Calculated properties

AgWO3 (space group Pm-3m); r²SCAN; width of the transparency window above the lowest plasmon 0.66 eV; photon-energy span of the hyperbolic band 0.00 eV; CIELAB chroma 70; L* 64; color coordinate a* 38; b* (yellowness/blueness) 58
K2CuP (space group Cmcm); r2SCAN+rVV10; static dielectric constant 9.9